* LiFeP (space group P4/nmm), (100) surface, 5.5 Å film: DFT-PBE (remark: doubtful) E$_{vac}$ − E$_{F}$ 4.27 eV
* ZrTi3N4 (space group R-3m), (11-20) surface, 4.6 Å film: DFT-r2SCAN E$_{vac}$ − E$_{F}$ 2.98 eV
* L11 CoPt (space group R-3m), (11-20) surface, 5.3 Å film: DFT-PBEsol E$_{vac}$ − E$_{F}$ 4.98 eV
* Ni$_{3}$Sn$_{2}$Bi$_{2}$ (space group C2/m), (110) surface, 7.7 Å film: DFT-PBEsol E$_{vac}$ − E$_{F}$ 4.38 eV
* PtCuAl4 (space group I422), (100) surface, 9.1 Å film: DFT-PBEsol E$_{vac}$ − E$_{F}$ 4.20 eV
* iron monoselenide (FeSe), selenium-site arsenic in a sheet, 25% As: DFT-PBE (remark: doubtful) E$_{vac}$ − E$_{F}$ 4.42 eV
* PdAu$_{2}$ (space group I4/mmm), (001) surface, 18.1 Å film: DFT-PBE E$_{vac}$ − E$_{F}$ 5.22 eV
* Sc$_{2}$S$_{2}$Se (space group I-4m2), (100) surface, 9.4 Å film: DFT-PBEsol E$_{vac}$ − E$_{F}$ 5.35 eV
* MgFeB$_{4}$ (space group P6/mmm), (11-20) surface, 9.0 Å film: DFT-PBE E$_{vac}$ − E$_{F}$ 4.25 eV
* ordered Hf$_{0.5}$Zr$_{0.5}$SeTe (space group Pm), isolated sheet, 2 layers: PBE+D3(BJ) (remark: doubtful) E$_{vac}$ − E$_{F}$ 4.91 eV
* TiRhCoAl (space group P4mm), (110) surface, 6.4 Å film: DFT-PBEsol E$_{vac}$ − E$_{F}$ 4.74 eV
* Cu2Sb-type MnAlGe (space group P4/nmm), (100) surface, 9.6 Å film: DFT-PBEsol E$_{vac}$ − E$_{F}$ 4.64 eV